Computed values

## CaHfCu7Hg3 [Pm, no. 6]
PBEsol results
E_f: -0.03 eV per atom

## FeCo3 [P-6m2, no. 187]
r2SCAN results
N(E) within ~0.4 eV of EF: 0.942 states/eV per atom
spin polarization P close to the Fermi level: -72.86 %
max. atomic spin moment ms: 2.784 μB

## Cd3AlGaSnO8 [Cm, no. 8], -1% (010) biaxial strain
PBE results
maximum distance from Al to its first-shell neighbors: 1.958 angstrom
lattice strain Δd/d0 of the (010) planes: 1.146 %

## tetragonal SrZrO3 [I4/mcm, no. 140]
HSE06 results
calculated smallest direct gap: 5.383 eV

## B2 CoFe [Pm-3m, no. 221]
AM05 results
net magnetization: 2.24 μB/atom
observed: saturation moment per atom 2.4 μB (nearly complete atomic order)

## PbSi4CGe4 [R3m, no. 160]
PBEsol results
E_f: 0.43 eV per atom

## BaCaZr2O6 [P4/mmm], at 4 GPa
PBE results
a-axis lattice constant: 4.142 angstrom
unit cell dimension c: 8.278 angstrom
crystal density: 5.331 g/cc
mean NN distance: 2.226 angstrom
shortest O–neighbor distance in the first coordination shell: 2.023 angstrom
maximum distance from O to its first-shell neighbors: 2.116 angstrom

## Er4Ni7Ga6 [Im-3m, no. 229]
PBE results
volume: 16.1 Å^3/atom

## CaCNP [R3m]
PBEsol results
a-axis lattice constant: 4.048 angstrom
unit cell dimension c: 16.35 angstrom
crystal density: 2.084 g/cc
mean NN distance: 1.657 angstrom

## Pb4SSe2Te [C2/m], +2% uniaxial strain along [010], other dimensions held
GFN1-xTB (tight binding) results
strain energy Es: 5.170 meV/atom
uniaxial stress (tension positive): 3.147 GPa

## Sr2NiWO6 [I4/m, no. 87]
SCAN results
net magnetization: 0.20 μB/atom

## Nb2TiVSi4 [Pmm2, no. 25]
MACE-MPA-0 (machine-learned potential) results
remark: doubtful: it relaxed to a cell whose proportions differ from the given one's by over 8%
lowest zone-center optical phonon frequency (negative if imaginary): -63.71 cm-1